First-principles data

NbCu2Al in P4/mmm by r²SCAN (remark: without LO-TO splitting) => highest-frequency Γ mode without LO–TO splitting 298 cm-1
Pb2CaB6O12 in R-3, biaxially strained by -2.25% in the (0001) plane by revM11 => calculated VBM–CBM gap 10.54 eV
In2Ag2Sn3 in I4/mmm by revTPSS (remark: doubtful: it includes the strain energy of another functional's geometry) => E_form -0.03 eV per atom
CuAgC8As6 in Cm by rev-vdW-DF2 => E_form 0.69 eV per atom